First-principles data

| compound | space group | theory | result |
|---|---|---|---|
| Ga3AlNSb3 | R3m | PBEsol | V/N 24.2 A^3/atom |
| Co2BiSbO8 | Immm | MACE-MPA-0 (machine-learned potential) | K$_{0}$ 121 GPa |